First-principles data

formula  symmetry  theory  volume [A^3/atom]
Ba3Cu6MgZn2  C2/m  PET-OMAD-S (machine-learned potential)  22
AlAs4Ga3InP  Cm  DFT-r2SCAN  23
As2Ca  P2_1/m  DFT-PBEsol  22
Ca3GeO5  P-43m  HSE12  14